Simulation summary

compound & space group & system & functional & result \\
\hline
BaSrHf2O6 & No. 146 & - & DFT-r2SCAN & lowest ω_opt(Γ) (< 0 if imaginary) 103.4 cm-1; mean high-frequency relative permittivity 3.733; static refractive index n(0) averaged over directions 1.932; linear birefringence (e-ray index minus o-ray index) -0.078 \\
PNO2F6 & Cmmm & at 2 GPa & rVV10 & volume 11.0 Å³ per atom \\